Calculated properties

gaseous MoH2F2, name: difluorodihydridomolybdenum
functional: binary-encounter-Bethe (BEB) theory on Hartree-Fock orbitals with an ωB97M-V threshold
remark: not checked against measurements; Hartree-Fock's electronic state may differ from DFT's; a ground state's spin is unsure
electron-impact total ionization cross section (TICS) at 10 eV: 0.0195 Å²
electron-impact total ionization cross section (TICS) at 12 eV: 0.107 Å²
electron-impact total ionization cross section (TICS) at 15 eV: 0.501 Å²
electron-impact total ionization cross section (TICS) at 20 eV: 1.67 Å²
electron-impact total ionization cross section (TICS) at 30 eV: 3.88 Å²
electron-impact total ionization cross section (TICS) at 50 eV: 5.85 Å²

gaseous Rh(O2CH)2, name: bis(formato)rhodium
functional: binary-encounter-Bethe (BEB) theory on Hartree-Fock orbitals with an ωB97M-V threshold
remark: not checked against measurements; Hartree-Fock's electronic state may differ from DFT's
electron-impact total ionization cross section (TICS) at 10 eV: 0.0160 Å²
electron-impact total ionization cross section (TICS) at 12 eV: 0.0991 Å²
electron-impact total ionization cross section (TICS) at 15 eV: 0.759 Å²
electron-impact total ionization cross section (TICS) at 20 eV: 2.88 Å²
electron-impact total ionization cross section (TICS) at 30 eV: 6.94 Å²
electron-impact total ionization cross section (TICS) at 50 eV: 11.0 Å²

gaseous SnMe2I2, name: diiododimethyltin
functional: binary-encounter-Bethe (BEB) theory on Hartree-Fock orbitals with an ωB97M-V threshold
remark: not checked against measurements
electron-impact total ionization cross section (TICS) at 10 eV: 0.209 Å²
electron-impact total ionization cross section (TICS) at 12 eV: 1.89 Å²
electron-impact total ionization cross section (TICS) at 15 eV: 5.19 Å²
electron-impact total ionization cross section (TICS) at 20 eV: 10.1 Å²
electron-impact total ionization cross section (TICS) at 30 eV: 16.0 Å²
electron-impact total ionization cross section (TICS) at 50 eV: 19.7 Å²

gaseous Ti(SH)3, name: tris(sulfanyl)titanium
functional: binary-encounter-Bethe (BEB) theory on Hartree-Fock orbitals with an ωB97M-V threshold
remark: not checked against measurements; its ionization threshold is unsure; Hartree-Fock's electronic state may differ from DFT's
electron-impact total ionization cross section (TICS) at 10 eV: 0.454 Å²
electron-impact total ionization cross section (TICS) at 12 eV: 1.44 Å²
electron-impact total ionization cross section (TICS) at 15 eV: 3.83 Å²
electron-impact total ionization cross section (TICS) at 20 eV: 7.75 Å²
electron-impact total ionization cross section (TICS) at 30 eV: 12.2 Å²
electron-impact total ionization cross section (TICS) at 50 eV: 15.2 Å²

gaseous IrCl2Br, name: bromodichloroiridium
functional: binary-encounter-Bethe (BEB) theory on Hartree-Fock orbitals with an ωB97M-V threshold
remark: not checked against measurements; Hartree-Fock's electronic state may differ from DFT's
electron-impact total ionization cross section (TICS) at 10 eV: 0.0208 Å²
electron-impact total ionization cross section (TICS) at 12 eV: 0.259 Å²
electron-impact total ionization cross section (TICS) at 15 eV: 1.72 Å²
electron-impact total ionization cross section (TICS) at 20 eV: 5.17 Å²
electron-impact total ionization cross section (TICS) at 30 eV: 9.77 Å²
electron-impact total ionization cross section (TICS) at 50 eV: 13.5 Å²

gaseous NSi2H6, name: disilylaminyl radical
functional: binary-encounter-Bethe (BEB) theory on Hartree-Fock orbitals with an ωB97M-V threshold
remark: not checked against measurements
electron-impact total ionization cross section (TICS) at 10 eV: 0.0117 Å²
electron-impact total ionization cross section (TICS) at 12 eV: 0.157 Å²
electron-impact total ionization cross section (TICS) at 15 eV: 1.07 Å²
electron-impact total ionization cross section (TICS) at 20 eV: 3.48 Å²
electron-impact total ionization cross section (TICS) at 30 eV: 6.93 Å²
electron-impact total ionization cross section (TICS) at 50 eV: 9.38 Å²

gaseous Co(SiH3)(CO)4, name: tetracarbonyl(silyl)cobalt
functional: binary-encounter-Bethe (BEB) theory on Hartree-Fock orbitals with an ωB97M-V threshold
remark: not checked against measurements; its ionization threshold is unsure; Hartree-Fock's electronic state may differ from DFT's
electron-impact total ionization cross section (TICS) at 10 eV: 0.219 Å²
electron-impact total ionization cross section (TICS) at 12 eV: 0.594 Å²
electron-impact total ionization cross section (TICS) at 15 eV: 1.56 Å²
electron-impact total ionization cross section (TICS) at 20 eV: 3.74 Å²
electron-impact total ionization cross section (TICS) at 30 eV: 8.83 Å²
electron-impact total ionization cross section (TICS) at 50 eV: 13.9 Å²

gaseous NI2, name: nitrogen diiodide
functional: binary-encounter-Bethe (BEB) theory on Hartree-Fock orbitals with an ωB97M-V threshold
remark: not checked against measurements; its ionization threshold is unsure
electron-impact total ionization cross section (TICS) at 10 eV: 0.353 Å²
electron-impact total ionization cross section (TICS) at 12 eV: 1.57 Å²
electron-impact total ionization cross section (TICS) at 15 eV: 3.64 Å²
electron-impact total ionization cross section (TICS) at 20 eV: 6.58 Å²
electron-impact total ionization cross section (TICS) at 30 eV: 9.89 Å²
electron-impact total ionization cross section (TICS) at 50 eV: 11.9 Å²

gaseous AlH3(py), name: trihydrido(pyridine)aluminium
functional: binary-encounter-Bethe (BEB) theory on Hartree-Fock orbitals with an ωB97M-V threshold
remark: not checked against measurements
electron-impact total ionization cross section (TICS) at 10 eV: 0.119 Å²
electron-impact total ionization cross section (TICS) at 12 eV: 1.06 Å²
electron-impact total ionization cross section (TICS) at 15 eV: 3.00 Å²
electron-impact total ionization cross section (TICS) at 20 eV: 6.30 Å²
electron-impact total ionization cross section (TICS) at 30 eV: 11.2 Å²
electron-impact total ionization cross section (TICS) at 50 eV: 15.0 Å²

gaseous VO(NH2)3, name: triamidooxovanadium
functional: binary-encounter-Bethe (BEB) theory on Hartree-Fock orbitals with an ωB97M-V threshold
remark: not checked against measurements; Hartree-Fock's electronic state may differ from DFT's
electron-impact total ionization cross section (TICS) at 10 eV: 0.152 Å²
electron-impact total ionization cross section (TICS) at 12 eV: 0.493 Å²
electron-impact total ionization cross section (TICS) at 15 eV: 1.47 Å²
electron-impact total ionization cross section (TICS) at 20 eV: 3.83 Å²
electron-impact total ionization cross section (TICS) at 30 eV: 7.52 Å²
electron-impact total ionization cross section (TICS) at 50 eV: 10.9 Å²

gaseous InMe(NH2)2, name: diamido(methyl)indium
functional: binary-encounter-Bethe (BEB) theory on Hartree-Fock orbitals with an ωB97M-V threshold
remark: not checked against measurements
electron-impact total ionization cross section (TICS) at 10 eV: 0.185 Å²
electron-impact total ionization cross section (TICS) at 12 eV: 0.795 Å²
electron-impact total ionization cross section (TICS) at 15 eV: 1.99 Å²
electron-impact total ionization cross section (TICS) at 20 eV: 4.57 Å²
electron-impact total ionization cross section (TICS) at 30 eV: 8.14 Å²
electron-impact total ionization cross section (TICS) at 50 eV: 11.4 Å²

gaseous CFClBr, name: bromochlorofluoromethyl radical
functional: binary-encounter-Bethe (BEB) theory on Hartree-Fock orbitals with an ωB97M-V threshold
remark: not checked against measurements
electron-impact total ionization cross section (TICS) at 10 eV: 0.0849 Å²
electron-impact total ionization cross section (TICS) at 12 eV: 0.248 Å²
electron-impact total ionization cross section (TICS) at 15 eV: 1.15 Å²
electron-impact total ionization cross section (TICS) at 20 eV: 3.05 Å²
electron-impact total ionization cross section (TICS) at 30 eV: 5.89 Å²
electron-impact total ionization cross section (TICS) at 50 eV: 8.39 Å²

gaseous InCl2(NEt2), name: dichloro(diethylamido)indium
functional: binary-encounter-Bethe (BEB) theory on Hartree-Fock orbitals with an ωB97M-V threshold
remark: not checked against measurements
electron-impact total ionization cross section (TICS) at 10 eV: 0.276 Å²
electron-impact total ionization cross section (TICS) at 12 eV: 0.616 Å²
electron-impact total ionization cross section (TICS) at 15 eV: 2.60 Å²
electron-impact total ionization cross section (TICS) at 20 eV: 7.50 Å²
electron-impact total ionization cross section (TICS) at 30 eV: 14.5 Å²
electron-impact total ionization cross section (TICS) at 50 eV: 20.6 Å²

gaseous Mg(SH)2, name: bis(sulfanyl)magnesium
functional: binary-encounter-Bethe (BEB) theory on Hartree-Fock orbitals with an ωB97M-V threshold
remark: not checked against measurements
electron-impact total ionization cross section (TICS) at 10 eV: 0.122 Å²
electron-impact total ionization cross section (TICS) at 12 eV: 1.19 Å²
electron-impact total ionization cross section (TICS) at 15 eV: 3.20 Å²
electron-impact total ionization cross section (TICS) at 20 eV: 6.16 Å²
electron-impact total ionization cross section (TICS) at 30 eV: 9.36 Å²
electron-impact total ionization cross section (TICS) at 50 eV: 11.2 Å²

gaseous GeMe2(NH2)2, name: diaminodimethylgermane
functional: binary-encounter-Bethe (BEB) theory on Hartree-Fock orbitals with an ωB97M-V threshold
remark: not checked against measurements
electron-impact total ionization cross section (TICS) at 10 eV: 0.154 Å²
electron-impact total ionization cross section (TICS) at 12 eV: 0.535 Å²
electron-impact total ionization cross section (TICS) at 15 eV: 1.79 Å²
electron-impact total ionization cross section (TICS) at 20 eV: 4.93 Å²
electron-impact total ionization cross section (TICS) at 30 eV: 9.55 Å²
electron-impact total ionization cross section (TICS) at 50 eV: 13.4 Å²

gaseous GeH2(GeH3), name: (germyl)dihydridogermanium
functional: binary-encounter-Bethe (BEB) theory on Hartree-Fock orbitals with an ωB97M-V threshold
remark: not checked against measurements
electron-impact total ionization cross section (TICS) at 10 eV: 0.360 Å²
electron-impact total ionization cross section (TICS) at 12 eV: 0.870 Å²
electron-impact total ionization cross section (TICS) at 15 eV: 2.38 Å²
electron-impact total ionization cross section (TICS) at 20 eV: 4.78 Å²
electron-impact total ionization cross section (TICS) at 30 eV: 7.73 Å²
electron-impact total ionization cross section (TICS) at 50 eV: 9.29 Å²

gaseous AlMe2(NEtMe), name: (ethylmethylamido)dimethylaluminium
functional: binary-encounter-Bethe (BEB) theory on Hartree-Fock orbitals with an ωB97M-V threshold
remark: not checked against measurements
electron-impact total ionization cross section (TICS) at 10 eV: 0.378 Å²
electron-impact total ionization cross section (TICS) at 12 eV: 0.936 Å²
electron-impact total ionization cross section (TICS) at 15 eV: 2.53 Å²
electron-impact total ionization cross section (TICS) at 20 eV: 6.98 Å²
electron-impact total ionization cross section (TICS) at 30 eV: 13.3 Å²
electron-impact total ionization cross section (TICS) at 50 eV: 18.4 Å²

gaseous GeH3(NEtMe), name: (ethylmethylamino)germane
functional: binary-encounter-Bethe (BEB) theory on Hartree-Fock orbitals with an ωB97M-V threshold
remark: not checked against measurements
electron-impact total ionization cross section (TICS) at 10 eV: 0.319 Å²
electron-impact total ionization cross section (TICS) at 12 eV: 0.671 Å²
electron-impact total ionization cross section (TICS) at 15 eV: 1.99 Å²
electron-impact total ionization cross section (TICS) at 20 eV: 5.27 Å²
electron-impact total ionization cross section (TICS) at 30 eV: 10.2 Å²
electron-impact total ionization cross section (TICS) at 50 eV: 14.1 Å²

gaseous ZnCl(OEt), name: chloro(ethoxo)zinc
functional: binary-encounter-Bethe (BEB) theory on Hartree-Fock orbitals with an ωB97M-V threshold
remark: not checked against measurements
electron-impact total ionization cross section (TICS) at 10 eV: 0.0114 Å²
electron-impact total ionization cross section (TICS) at 12 eV: 0.218 Å²
electron-impact total ionization cross section (TICS) at 15 eV: 1.30 Å²
electron-impact total ionization cross section (TICS) at 20 eV: 3.85 Å²
electron-impact total ionization cross section (TICS) at 30 eV: 7.67 Å²
electron-impact total ionization cross section (TICS) at 50 eV: 11.2 Å²

gaseous SnH3(NMe2), name: (dimethylamido)trihydridotin
functional: binary-encounter-Bethe (BEB) theory on Hartree-Fock orbitals with an ωB97M-V threshold
remark: not checked against measurements
electron-impact total ionization cross section (TICS) at 10 eV: 0.369 Å²
electron-impact total ionization cross section (TICS) at 12 eV: 0.741 Å²
electron-impact total ionization cross section (TICS) at 15 eV: 2.15 Å²
electron-impact total ionization cross section (TICS) at 20 eV: 5.08 Å²
electron-impact total ionization cross section (TICS) at 30 eV: 9.29 Å²
electron-impact total ionization cross section (TICS) at 50 eV: 12.4 Å²

gaseous NbOCl, name: chlorooxoniobium
functional: binary-encounter-Bethe (BEB) theory on Hartree-Fock orbitals with an ωB97M-V threshold
remark: not checked against measurements; Hartree-Fock's electronic state may differ from DFT's
electron-impact total ionization cross section (TICS) at 10 eV: 0.223 Å²
electron-impact total ionization cross section (TICS) at 12 eV: 0.546 Å²
electron-impact total ionization cross section (TICS) at 15 eV: 1.70 Å²
electron-impact total ionization cross section (TICS) at 20 eV: 3.92 Å²
electron-impact total ionization cross section (TICS) at 30 eV: 6.62 Å²
electron-impact total ionization cross section (TICS) at 50 eV: 8.71 Å²

gaseous InMe2(OMe), name: methoxodimethylindium
functional: binary-encounter-Bethe (BEB) theory on Hartree-Fock orbitals with an ωB97M-V threshold
remark: not checked against measurements
electron-impact total ionization cross section (TICS) at 10 eV: 0.140 Å²
electron-impact total ionization cross section (TICS) at 12 eV: 0.672 Å²
electron-impact total ionization cross section (TICS) at 15 eV: 1.80 Å²
electron-impact total ionization cross section (TICS) at 20 eV: 4.92 Å²
electron-impact total ionization cross section (TICS) at 30 eV: 9.33 Å²
electron-impact total ionization cross section (TICS) at 50 eV: 13.4 Å²

gaseous SiHBr2, name: dibromosilyl radical
functional: binary-encounter-Bethe (BEB) theory on Hartree-Fock orbitals with an ωB97M-V threshold
remark: not checked against measurements
electron-impact total ionization cross section (TICS) at 10 eV: 0.194 Å²
electron-impact total ionization cross section (TICS) at 12 eV: 0.560 Å²
electron-impact total ionization cross section (TICS) at 15 eV: 2.31 Å²
electron-impact total ionization cross section (TICS) at 20 eV: 5.30 Å²
electron-impact total ionization cross section (TICS) at 30 eV: 8.86 Å²
electron-impact total ionization cross section (TICS) at 50 eV: 11.2 Å²

gaseous OsI4, name: osmium tetraiodide
functional: binary-encounter-Bethe (BEB) theory on Hartree-Fock orbitals with an ωB97M-V threshold
remark: not checked against measurements; Hartree-Fock's electronic state may differ from DFT's
electron-impact total ionization cross section (TICS) at 10 eV: 0.838 Å²
electron-impact total ionization cross section (TICS) at 12 eV: 2.89 Å²
electron-impact total ionization cross section (TICS) at 15 eV: 7.33 Å²
electron-impact total ionization cross section (TICS) at 20 eV: 13.8 Å²
electron-impact total ionization cross section (TICS) at 30 eV: 20.9 Å²
electron-impact total ionization cross section (TICS) at 50 eV: 25.1 Å²